Relaxed structures from a DFT study of CuI adsorbed on Al-terminated θ-CuAl2(001) precovered with 21.9 Cu per nm²

They can include metastable forms and reference structures, such as a clean host or a free molecule. Learned potentials proposed many of the starting structures, and made any amorphous part.

A slab (Al64Cu57I), relaxed in rev-vdW-DF2 with the first 48 atoms held:
122
Lattice="12.0884 0 0 0 12.0884 0 0 0 25" pbc="T T F"
Al 3.979 0.957 6
Al 10.023 0.957 6
Al 0.957 2.065 6
Al 7.001 2.065 6
Al 5.088 3.979 6
Al 11.132 3.979 6
Al 2.065 5.088 6
Al 8.11 5.088 6
Al 3.979 7.001 6
Al 10.023 7.001 6
Al 0.957 8.11 6
Al 7.001 8.11 6
Al 5.088 10.023 6
Al 11.132 10.023 6
Al 2.065 11.132 6
Al 8.11 11.132 6
Cu 0 0 7.218
Cu 6.044 0 7.218
Cu 3.022 3.022 7.218
Cu 9.066 3.022 7.218
Cu 0 6.044 7.218
Cu 6.044 6.044 7.218
Cu 3.022 9.066 7.218
Cu 9.066 9.066 7.218
Al 2.065 0.957 8.435
Al 8.11 0.957 8.435
Al 5.088 2.065 8.435
Al 11.132 2.065 8.435
Al 0.957 3.979 8.435
Al 7.001 3.979 8.435
Al 3.979 5.088 8.435
Al 10.023 5.088 8.435
Al 2.065 7.001 8.435
Al 8.11 7.001 8.435
Al 5.088 8.11 8.435
Al 11.132 8.11 8.435
Al 0.957 10.023 8.435
Al 7.001 10.023 8.435
Al 3.979 11.132 8.435
Al 10.023 11.132 8.435
Cu 0 0 9.653
Cu 6.044 0 9.653
Cu 3.022 3.022 9.653
Cu 9.066 3.022 9.653
Cu 0 6.044 9.653
Cu 6.044 6.044 9.653
Cu 3.022 9.066 9.653
Cu 9.066 9.066 9.653
Al 11.109 10.042 10.586
Al 5.105 10.055 10.731
Al 10.002 0.92 10.822
Al 4.003 0.957 10.849
Al 5.119 3.975 10.767
Al 8.081 5.029 10.786
Al 2.117 5.097 10.771
Al 10.09 6.994 10.774
Al 0.968 8.1 10.771
Al 2.116 11.14 10.821
Al 0.974 2.007 10.879
Al 7.002 2.046 10.865
Al 11.133 3.909 10.851
Al 4.032 7.037 10.907
Al 7.107 8.076 10.855
Al 8.14 11.111 10.876
Cu 3.055 3.026 12.106
Cu 8.984 2.982 12.13
Cu 0.079 5.877 12.145
Cu 3.046 9.078 12.138
Cu 0.041 11.9 12.13
Cu 6.082 12.079 12.106
Cu 6.073 6.07 12.164
Cu 9.246 9.073 12.158
Cu 8.497 6.653 12.593
Cu 5.415 8.582 12.627
Cu 11.788 9.328 12.707
Al 10.945 1.748 13.215
Al 2.102 0.993 13.318
Al 0.8 3.573 13.308
Cu 2.414 5.328 13.279
Al 7.225 10.189 13.337
Al 8 1.008 13.442
Al 4.976 1.724 13.407
Al 10.26 4.805 13.417
Al 1.423 7.596 13.443
Al 4.722 4.452 13.452
Al 10.027 11.076 13.465
Al 1.597 10.468 13.623
Al 4.303 10.814 13.56
Al 7.399 4.399 13.655
Al 10.611 7.524 13.763
Al 4.08 7.009 13.97
Al 6.792 7.571 14.299
Cu 9.201 2.976 14.645
Cu 3.142 2.941 14.651
Cu 0.07 5.842 14.725
Cu 0.033 12.055 14.674
Cu 8.866 8.899 14.881
Cu 6.048 12.044 14.854
Cu 8.707 6.179 14.964
Cu 2.94 8.964 15.04
Cu 3.682 0.582 15.281
Cu 11.583 2.844 15.3
Cu 5.7 3.149 15.327
Cu 0.396 8.851 15.277
Cu 8.329 11.307 15.346
Cu 10.047 0.847 15.485
Cu 6.088 5.628 15.625
Cu 3.778 5.076 15.718
Cu 2.091 6.794 15.747
Cu 6.586 9.644 15.735
Cu 1.493 1.564 15.813
Cu 10.647 10.362 15.803
Cu 7.588 1.615 15.863
Cu 1.444 4.225 15.854
Cu 1.883 11.066 15.98
Cu 10.386 4.803 16.102
Cu 4.908 7.834 16.127
Cu 4.399 10.495 16.126
Cu 10.564 7.539 16.2
Cu 7.866 4.11 16.266
Cu 7.449 7.508 16.673
I 9.241 6.221 18.157

A slab (Al64Cu57I), relaxed in rev-vdW-DF2 with the first 48 atoms held:
122
Lattice="12.0884 0 0 0 12.0884 0 0 0 25" pbc="T T F"
Al 3.979 0.957 6
Al 10.023 0.957 6
Al 0.957 2.065 6
Al 7.001 2.065 6
Al 5.088 3.979 6
Al 11.132 3.979 6
Al 2.065 5.088 6
Al 8.11 5.088 6
Al 3.979 7.001 6
Al 10.023 7.001 6
Al 0.957 8.11 6
Al 7.001 8.11 6
Al 5.088 10.023 6
Al 11.132 10.023 6
Al 2.065 11.132 6
Al 8.11 11.132 6
Cu 0 0 7.218
Cu 6.044 0 7.218
Cu 3.022 3.022 7.218
Cu 9.066 3.022 7.218
Cu 0 6.044 7.218
Cu 6.044 6.044 7.218
Cu 3.022 9.066 7.218
Cu 9.066 9.066 7.218
Al 2.065 0.957 8.435
Al 8.11 0.957 8.435
Al 5.088 2.065 8.435
Al 11.132 2.065 8.435
Al 0.957 3.979 8.435
Al 7.001 3.979 8.435
Al 3.979 5.088 8.435
Al 10.023 5.088 8.435
Al 2.065 7.001 8.435
Al 8.11 7.001 8.435
Al 5.088 8.11 8.435
Al 11.132 8.11 8.435
Al 0.957 10.023 8.435
Al 7.001 10.023 8.435
Al 3.979 11.132 8.435
Al 10.023 11.132 8.435
Cu 0 0 9.653
Cu 6.044 0 9.653
Cu 3.022 3.022 9.653
Cu 9.066 3.022 9.653
Cu 0 6.044 9.653
Cu 6.044 6.044 9.653
Cu 3.022 9.066 9.653
Cu 9.066 9.066 9.653
Al 2.061 5.041 10.677
Al 8.12 5.075 10.744
Al 11.169 9.998 10.651
Al 3.963 0.959 10.85
Al 10.057 1.019 10.767
Al 0.952 2.078 10.845
Al 6.986 2.087 10.803
Al 5.099 3.967 10.817
Al 11.169 3.976 10.845
Al 7.095 8.057 10.844
Al 8.098 11.161 10.788
Al 4.081 7.045 10.854
Al 10.071 7.039 10.857
Al 1.023 8.073 10.9
Al 5.088 10.016 10.904
Al 2.112 11.086 10.857
Cu 5.939 0.075 12.133
Cu 3.024 3.016 12.098
Cu 9.057 3.059 12.091
Cu 6.068 5.963 12.091
Cu 0.077 12.069 12.073
Cu 0.023 6.074 12.157
Cu 3.086 8.991 12.229
Cu 9.132 9.121 12.152
Cu 2.467 6.344 12.613
Cu 8.402 6.531 12.751
Cu 5.73 8.378 12.891
Al 9.823 11.607 12.934
Cu 11.563 9.717 13.022
Al 7.73 1.369 13.344
Al 10.316 4.879 13.32
Al 1.799 1.281 13.376
Al 11.088 2.126 13.377
Al 4.248 4.775 13.379
Al 7.303 10.459 13.373
Al 1.073 4.178 13.499
Al 7.153 4.216 13.504
Al 4.771 1.821 13.571
Al 1.683 10.603 13.712
Al 10.468 7.623 13.789
Al 1.081 7.873 13.792
Al 4.512 10.324 13.882
Al 3.785 7.439 14.358
Cu 11.814 12.039 14.504
Al 7.742 8.065 14.56
Cu 9.498 9.864 14.599
Cu 6.069 0.02 14.75
Cu 9.055 3.128 14.665
Cu 5.995 6.188 14.684
Cu 3.235 0.091 14.924
Cu 2.985 3.023 14.877
Cu 8.639 0.044 15.181
Cu 0.664 2.297 15.328
Cu 5.373 3.651 15.271
Cu 9.243 5.919 15.255
Cu 0.02 9.167 15.536
Cu 11.086 4.099 15.576
Cu 5.498 8.533 15.636
Cu 2.81 9.415 15.632
Cu 7.148 2.037 15.721
Cu 3.701 5.399 15.749
Cu 11.672 6.53 15.7
Cu 10.472 1.516 15.849
Cu 1.36 4.72 15.909
Cu 7.334 10.134 15.941
Cu 1.914 7.144 16.018
Cu 7.464 4.537 16.064
Cu 4.718 1.51 16.252
Cu 9.771 8.148 16.258
Cu 1.194 11.302 16.276
Cu 4.862 10.77 16.405
Cu 10.652 11.033 16.359
Cu 7.42 6.997 16.625
I 3.149 0.03 17.932

A slab (Al64Cu57I), relaxed in rev-vdW-DF2 with the first 48 atoms held:
122
Lattice="12.0884 0 0 0 12.0884 0 0 0 25" pbc="T T F"
Al 3.979 0.957 6
Al 10.023 0.957 6
Al 0.957 2.065 6
Al 7.001 2.065 6
Al 5.088 3.979 6
Al 11.132 3.979 6
Al 2.065 5.088 6
Al 8.11 5.088 6
Al 3.979 7.001 6
Al 10.023 7.001 6
Al 0.957 8.11 6
Al 7.001 8.11 6
Al 5.088 10.023 6
Al 11.132 10.023 6
Al 2.065 11.132 6
Al 8.11 11.132 6
Cu 0 0 7.218
Cu 6.044 0 7.218
Cu 3.022 3.022 7.218
Cu 9.066 3.022 7.218
Cu 0 6.044 7.218
Cu 6.044 6.044 7.218
Cu 3.022 9.066 7.218
Cu 9.066 9.066 7.218
Al 2.065 0.957 8.435
Al 8.11 0.957 8.435
Al 5.088 2.065 8.435
Al 11.132 2.065 8.435
Al 0.957 3.979 8.435
Al 7.001 3.979 8.435
Al 3.979 5.088 8.435
Al 10.023 5.088 8.435
Al 2.065 7.001 8.435
Al 8.11 7.001 8.435
Al 5.088 8.11 8.435
Al 11.132 8.11 8.435
Al 0.957 10.023 8.435
Al 7.001 10.023 8.435
Al 3.979 11.132 8.435
Al 10.023 11.132 8.435
Cu 0 0 9.653
Cu 6.044 0 9.653
Cu 3.022 3.022 9.653
Cu 9.066 3.022 9.653
Cu 0 6.044 9.653
Cu 6.044 6.044 9.653
Cu 3.022 9.066 9.653
Cu 9.066 9.066 9.653
Al 5.115 10.03 10.628
Al 8.101 5.04 10.695
Al 2.062 5.095 10.745
Al 1.021 8.12 10.743
Al 9.995 0.92 10.81
Al 0.956 2.079 10.829
Al 11.164 3.967 10.844
Al 10.087 7.024 10.785
Al 11.091 10.08 10.806
Al 8.112 11.079 10.845
Al 2.098 11.192 10.789
Al 4.005 0.964 10.879
Al 6.991 2.076 10.884
Al 5.069 4.018 10.91
Al 4.032 7.04 10.86
Al 7.047 8.037 10.932
Cu 11.993 0.107 12.1
Cu 9.141 2.921 12.061
Cu 2.988 3.057 12.055
Cu 0.048 5.994 12.128
Cu 3.184 9.174 12.142
Cu 6.035 6.003 12.225
Cu 9.069 8.999 12.19
Cu 6.111 12.025 12.154
Cu 8.565 6.401 12.621
Cu 11.556 8.39 12.577
Cu 3.446 5.483 12.802
Cu 5.714 9.476 12.857
Al 5.088 2.069 13.185
Al 1.144 10.327 13.154
Al 2.01 1.153 13.293
Al 1.032 4.097 13.441
Al 7.477 4.133 13.352
Al 10.267 4.749 13.435
Al 7.855 1.344 13.537
Al 1.742 7.267 13.543
Al 4.039 11.332 13.485
Al 10.814 1.893 13.558
Al 10.49 10.441 13.685
Al 7.729 10.655 13.684
Al 4.487 7.588 13.845
Al 7.204 7.787 13.981
Al 9.928 7.564 14.312
Cu 3.189 3.393 14.431
Al 5.287 4.891 14.426
Cu 12.064 0.029 14.557
Cu 2.792 9.332 14.59
Cu 11.96 6.152 14.786
Cu 6.096 0.041 14.868
Cu 0.137 8.844 14.887
Cu 9.264 0.027 15.063
Cu 9.025 2.996 15.146
Cu 6.365 2.668 15.189
Cu 11.484 3.673 15.309
Cu 2.225 11.755 15.252
Cu 4.056 1.327 15.457
Cu 1.31 2.076 15.495
Cu 3.487 6.023 15.515
Cu 6.241 9.445 15.47
Cu 8.889 9.572 15.594
Cu 7.398 4.913 15.802
Cu 9.797 5.428 15.844
Cu 1.583 4.632 15.911
Cu 5.83 6.873 15.941
Cu 4.293 10.808 16.025
Cu 10.943 1.457 16.104
Cu 1.574 7.282 16.164
Cu 8.217 7.278 16.197
Cu 11.085 10.69 16.248
Cu 4.385 3.791 16.414
Cu 3.946 8.349 16.425
Cu 10.708 7.766 16.575
Cu 1.734 9.764 16.687
I 11.872 9.309 18.377

A slab (Al64Cu57I), relaxed in rev-vdW-DF2 with the first 48 atoms held:
122
Lattice="12.0884 0 0 0 12.0884 0 0 0 25" pbc="T T F"
Al 3.979 0.957 6
Al 10.023 0.957 6
Al 0.957 2.065 6
Al 7.001 2.065 6
Al 5.088 3.979 6
Al 11.132 3.979 6
Al 2.065 5.088 6
Al 8.11 5.088 6
Al 3.979 7.001 6
Al 10.023 7.001 6
Al 0.957 8.11 6
Al 7.001 8.11 6
Al 5.088 10.023 6
Al 11.132 10.023 6
Al 2.065 11.132 6
Al 8.11 11.132 6
Cu 0 0 7.218
Cu 6.044 0 7.218
Cu 3.022 3.022 7.218
Cu 9.066 3.022 7.218
Cu 0 6.044 7.218
Cu 6.044 6.044 7.218
Cu 3.022 9.066 7.218
Cu 9.066 9.066 7.218
Al 2.065 0.957 8.435
Al 8.11 0.957 8.435
Al 5.088 2.065 8.435
Al 11.132 2.065 8.435
Al 0.957 3.979 8.435
Al 7.001 3.979 8.435
Al 3.979 5.088 8.435
Al 10.023 5.088 8.435
Al 2.065 7.001 8.435
Al 8.11 7.001 8.435
Al 5.088 8.11 8.435
Al 11.132 8.11 8.435
Al 0.957 10.023 8.435
Al 7.001 10.023 8.435
Al 3.979 11.132 8.435
Al 10.023 11.132 8.435
Cu 0 0 9.653
Cu 6.044 0 9.653
Cu 3.022 3.022 9.653
Cu 9.066 3.022 9.653
Cu 0 6.044 9.653
Cu 6.044 6.044 9.653
Cu 3.022 9.066 9.653
Cu 9.066 9.066 9.653
Al 5.067 10.047 10.581
Al 7 8.097 10.748
Al 3.997 0.931 10.832
Al 10.018 0.964 10.845
Al 5.111 3.893 10.849
Al 11.143 3.987 10.803
Al 2.035 5.008 10.808
Al 8.16 5.099 10.826
Al 4.02 6.962 10.785
Al 1.073 8.066 10.847
Al 11.139 10.058 10.758
Al 8.157 11.126 10.847
Al 2.11 11.162 10.794
Al 7.033 1.983 10.921
Al 0.949 2.067 10.86
Al 10.072 7.025 10.881
Cu 12.065 0.036 12.087
Cu 2.971 2.96 12.121
Cu 9.082 3.029 12.133
Cu 0.054 6.046 12.095
Cu 3.208 9.05 12.121
Cu 9.077 9.047 12.115
Cu 6.104 5.851 12.167
Cu 6.115 11.873 12.154
Cu 11.471 8.499 12.602
Cu 2.436 6.616 12.69
Cu 5.737 9.324 12.691
Al 1.182 10.165 13.108
Al 4.959 1.688 13.24
Al 2.032 0.917 13.358
Al 8.132 1.016 13.436
Al 11.093 1.885 13.382
Al 6.796 3.597 13.424
Al 4.165 4.816 13.42
Cu 8.411 5.37 13.4
Al 7.414 7.627 13.42
Al 10.753 4.631 13.47
Al 4.02 11.024 13.467
Al 10.289 10.69 13.629
Al 1.344 4.33 13.681
Al 4.521 7.525 13.713
Al 7.606 10.403 13.68
Al 9.96 7.249 14.017
Al 0.581 7.141 14.304
Cu 3.205 2.855 14.609
Cu 9.201 3.105 14.614
Cu 12.069 12.003 14.603
Cu 2.596 8.748 14.669
Cu 6.078 5.976 14.776
Cu 6.139 12.048 14.887
Cu 0.009 9.413 15.052
Cu 2.628 6.116 15.189
Cu 6.379 8.772 15.279
Cu 2.083 11.072 15.314
Cu 3.839 0.634 15.367
Cu 5.568 2.572 15.425
Cu 11.725 3.304 15.362
Cu 8.984 9.175 15.431
Cu 8.628 11.626 15.451
Cu 1.376 1.552 15.724
Cu 4.414 10.178 15.741
Cu 10.356 1.236 15.78
Cu 9.885 5.176 15.773
Cu 8.145 6.872 15.765
Cu 7.759 1.723 15.921
Cu 7.41 4.275 15.858
Cu 4.422 4.672 15.986
Cu 0.187 5.581 16.14
Cu 4.358 7.566 16.136
Cu 1.931 3.957 16.258
Cu 10.714 7.517 16.302
Cu 10.721 10.877 16.403
Cu 1.375 7.78 16.584
I 11.792 9.135 18.14

A slab (Al64Cu57I), relaxed in rev-vdW-DF2 with the first 48 atoms held:
122
Lattice="12.0884 0 0 0 12.0884 0 0 0 25" pbc="T T F"
Al 3.979 0.957 6
Al 10.023 0.957 6
Al 0.957 2.065 6
Al 7.001 2.065 6
Al 5.088 3.979 6
Al 11.132 3.979 6
Al 2.065 5.088 6
Al 8.11 5.088 6
Al 3.979 7.001 6
Al 10.023 7.001 6
Al 0.957 8.11 6
Al 7.001 8.11 6
Al 5.088 10.023 6
Al 11.132 10.023 6
Al 2.065 11.132 6
Al 8.11 11.132 6
Cu 0 0 7.218
Cu 6.044 0 7.218
Cu 3.022 3.022 7.218
Cu 9.066 3.022 7.218
Cu 0 6.044 7.218
Cu 6.044 6.044 7.218
Cu 3.022 9.066 7.218
Cu 9.066 9.066 7.218
Al 2.065 0.957 8.435
Al 8.11 0.957 8.435
Al 5.088 2.065 8.435
Al 11.132 2.065 8.435
Al 0.957 3.979 8.435
Al 7.001 3.979 8.435
Al 3.979 5.088 8.435
Al 10.023 5.088 8.435
Al 2.065 7.001 8.435
Al 8.11 7.001 8.435
Al 5.088 8.11 8.435
Al 11.132 8.11 8.435
Al 0.957 10.023 8.435
Al 7.001 10.023 8.435
Al 3.979 11.132 8.435
Al 10.023 11.132 8.435
Cu 0 0 9.653
Cu 6.044 0 9.653
Cu 3.022 3.022 9.653
Cu 9.066 3.022 9.653
Cu 0 6.044 9.653
Cu 6.044 6.044 9.653
Cu 3.022 9.066 9.653
Cu 9.066 9.066 9.653
Al 10.053 7.002 10.705
Al 3.951 0.95 10.847
Al 0.974 2.071 10.848
Al 6.97 2.094 10.784
Al 11.166 3.935 10.809
Al 5.119 3.986 10.819
Al 2.107 5.066 10.774
Al 8.109 5.07 10.752
Al 5.058 10.049 10.831
Al 11.203 10.002 10.806
Al 2.07 11.116 10.777
Al 8.101 11.179 10.848
Al 10.038 0.996 10.868
Al 4.063 7.052 10.923
Al 1.031 8.031 10.909
Al 7.09 8.096 10.868
Cu 5.928 0.039 12.123
Cu 12.075 0.045 12.117
Cu 3.073 3.007 12.086
Cu 9.07 3.083 12.071
Cu 0.038 5.94 12.054
Cu 6.144 6.034 12.096
Cu 9.162 9.23 12.118
Cu 2.987 9.046 12.204
Cu 8.538 6.643 12.648
Cu 5.421 8.456 12.714
Cu 2.35 6.507 12.784
Al 7.84 1.299 13.196
Al 4.243 4.945 13.239
Al 10.265 4.836 13.313
Al 10.712 7.603 13.291
Al 9.718 11.53 13.309
Al 1.917 1.303 13.387
Al 5.015 2.081 13.413
Al 11.122 2.116 13.424
Cu 11.461 9.903 13.378
Al 7.143 10.15 13.362
Al 1.12 4.081 13.478
Al 7.106 4.206 13.481
Al 1.714 10.763 13.482
Al 4.371 10.698 13.73
Al 1.157 8.276 13.986
Al 6.821 7.01 14.309
Al 3.799 7.677 14.458
Cu 12.035 0.033 14.627
Cu 6.213 0.069 14.63
Cu 0.134 6.071 14.567
Cu 8.94 8.812 14.584
Cu 3.025 3.12 14.746
Cu 9.017 3.077 14.673
Cu 9.443 6.346 15.105
Cu 6.812 2.374 15.321
Cu 3.097 5.568 15.286
Cu 5.657 8.996 15.298
Cu 8.552 0.484 15.357
Cu 11.164 3.892 15.421
Cu 5.148 4.102 15.434
Cu 2.524 12.075 15.427
Cu 0.901 2.168 15.502
Cu 11.173 8.26 15.648
Cu 2.985 9.557 15.748
Cu 10.21 10.71 15.675
Cu 4.5 1.486 15.803
Cu 7.449 4.942 15.845
Cu 0.652 10.083 15.769
Cu 10.623 1.517 15.885
Cu 7.569 10.385 15.894
Cu 5.299 6.498 16.109
Cu 1.231 4.536 16.235
Cu 1.532 7.386 16.204
Cu 4.768 11.131 16.226
Cu 7.596 7.814 16.451
Cu 11.369 6.034 16.803
I 8.946 6.023 17.93

A slab (Al64Cu56), relaxed in rev-vdW-DF2 with the first 48 atoms held:
120
Lattice="12.0884 0 0 0 12.0884 0 0 0 25" pbc="T T F"
Al 3.979 0.957 6
Al 10.023 0.957 6
Al 0.957 2.065 6
Al 7.001 2.065 6
Al 5.088 3.979 6
Al 11.132 3.979 6
Al 2.065 5.088 6
Al 8.11 5.088 6
Al 3.979 7.001 6
Al 10.023 7.001 6
Al 0.957 8.11 6
Al 7.001 8.11 6
Al 5.088 10.023 6
Al 11.132 10.023 6
Al 2.065 11.132 6
Al 8.11 11.132 6
Cu 0 0 7.218
Cu 6.044 0 7.218
Cu 3.022 3.022 7.218
Cu 9.066 3.022 7.218
Cu 0 6.044 7.218
Cu 6.044 6.044 7.218
Cu 3.022 9.066 7.218
Cu 9.066 9.066 7.218
Al 2.065 0.957 8.435
Al 8.11 0.957 8.435
Al 5.088 2.065 8.435
Al 11.132 2.065 8.435
Al 0.957 3.979 8.435
Al 7.001 3.979 8.435
Al 3.979 5.088 8.435
Al 10.023 5.088 8.435
Al 2.065 7.001 8.435
Al 8.11 7.001 8.435
Al 5.088 8.11 8.435
Al 11.132 8.11 8.435
Al 0.957 10.023 8.435
Al 7.001 10.023 8.435
Al 3.979 11.132 8.435
Al 10.023 11.132 8.435
Cu 0 0 9.653
Cu 6.044 0 9.653
Cu 3.022 3.022 9.653
Cu 9.066 3.022 9.653
Cu 0 6.044 9.653
Cu 6.044 6.044 9.653
Cu 3.022 9.066 9.653
Cu 9.066 9.066 9.653
Al 11.157 10.02 10.608
Al 10.046 1.016 10.821
Al 7.009 2.046 10.844
Al 0.93 2.097 10.841
Al 5.114 3.944 10.753
Al 2.079 5.088 10.828
Al 8.047 5.056 10.758
Al 4.018 7.045 10.794
Al 10.055 6.99 10.783
Al 7.045 8.095 10.814
Al 5.074 10.049 10.846
Al 2.113 11.122 10.803
Al 8.113 11.17 10.802
Al 4.007 0.959 10.855
Al 11.098 4.01 10.914
Al 0.973 8.087 10.875
Cu 3.042 2.963 12.084
Cu 9.032 3.074 12.141
Cu 6.028 5.984 12.127
Cu 9.188 9.025 12.06
Cu 0.086 12.029 12.101
Cu 5.995 0.038 12.182
Cu 0.042 5.986 12.191
Cu 3.043 9.047 12.169
Cu 9.451 5.521 12.726
Cu 5.473 8.366 12.754
Cu 11.665 9.464 12.867
Al 9.928 11.398 12.951
Cu 3.585 6.728 13.226
Al 7.321 10.219 13.269
Al 7.833 1.292 13.386
Al 1.711 1.368 13.433
Al 10.948 1.875 13.353
Al 4.515 4.415 13.39
Al 7.255 4.32 13.614
Al 1.824 4.705 13.578
Al 7.785 7.383 13.62
Al 1.653 10.606 13.591
Al 4.435 10.573 13.643
Al 4.648 1.544 13.668
Al 1.389 7.74 13.679
Al 10.67 7.397 13.818
Al 11.319 4.596 14.132
Cu 9.485 9.497 14.414
Cu 9.186 3.243 14.679
Cu 5.764 6.238 14.713
Cu 12.006 12.004 14.715
Cu 6.33 11.787 14.913
Cu 2.9 0.034 15.108
Cu 2.953 2.869 15.088
Cu 6.147 8.965 15.057
Cu 8.763 11.93 15.086
Cu 0.416 2.542 15.184
Cu 9.322 5.83 15.25
Cu 12.032 8.953 15.333
Cu 5.396 3.479 15.397
Cu 3.482 5.413 15.454
Cu 7.315 1.949 15.717
Al 4.097 7.871 15.751
Cu 2.285 9.637 15.774
Cu 10.387 1.446 15.88
Cu 1.185 4.712 15.989
Cu 1.776 7.179 16.049
Cu 4.834 1.186 16.103
Cu 7.44 4.595 16.056
Cu 11.562 6.445 16.072
Cu 7.527 7.25 16.144
Cu 4.564 10.526 16.112
Cu 9.826 8.14 16.349
Cu 7.979 9.891 16.276
Cu 10.52 10.734 16.253
Cu 10.79 4.01 16.403
